- YRu3B2 (P6/mmm), (11-20) surface, ending in YRuB2 over 2 Ru: r2SCAN E_vac − E_F 3.8 eV
- Al3MnNi2(103) slab (P4/mmm), terminated by Al3MnNi2 over Al3MnNi2: r2SCAN E_vac − E_F 4.7 eV